First-principles data

r2SCAN+rVV10 run on orthorhombic RbMg2BiTe (space group Pnma) finished: enthalpy of formation = -0.80 eV/atom
r2SCAN run on K2NiF4-type Sr2RuO4 finished: enthalpy of formation = -2.35 eV/atom
HSE06 run on Sn3Si2Te6 (space group R-3c) finished: enthalpy of formation = -0.13 eV/atom
r2SCAN run on Fe2NiSi3 (space group P212121) finished: enthalpy of formation = -0.36 eV/atom